HSE06+D3 run on ZrPtSSe3 [Cm] finished: calculated bandgap = 1.04 eV